We ran r2SCAN+rVV10 on monoclinic (P21/c) Hf0.5Zr0.5O2 with Mg on 3.12% of the cation sites and compensating vacancies on 1.56% of the O sites (clamped to the polar phase's (001) plane at +3% biaxial strain, in its own lowest orientation, one quasi-random Zr16Hf15MgO63 cell) and found that its Born effective charge Z* of Mg (average) is 2.26 e, its Born effective charge Z* of Hf (average) is 5.14 e, its Born effective charge Z* of Zr (average) is 5.21 e and its Born effective charge Z* of O (average) is -2.58 e.
We ran r2SCAN+rVV10 on tetragonal (P42/nmc) HfO2 with Mg on 3.12% of the cation sites and compensating vacancies on 1.56% of the O sites (stress-free, one quasi-random Hf31MgO63 cell) (remark: the tetragonal cell is distorted, and is tetragonal only on average; the cell is held, and may deform if free) and found that its Born effective charge Z* of Mg (average) is 2.28 e, its Born effective charge Z* of Hf (average) is 5.22 e and its Born effective charge Z* of O (average) is -2.61 e.